DFT results

- In5PAs4 (space group I-4), -2% uniaxial strain along [100]: PET-MAD-S 1.6+D3(BJ) (machine-learned potential) strain energy 1.579 meV/atom, uniaxial stress σ (positive in tension) -0.936 GPa